Calculated properties

Task: estimate the HSE06 result for a complex of one oxygen vacancy and 2 hydrogen atoms near the interface of SiO2 on the polar surfaces of GaN (0.7 Å from the Ga-face GaN (0001) interface (interface 1) into the amorphous SiO2) (remark: one site in one model; a metastable level; the passivant doesn't stay bonded at the defect; this method missed its lab check).
Answer: thermodynamic charge transition level ε(+4/+3) referenced to the GaN valence band maximum 1.90 eV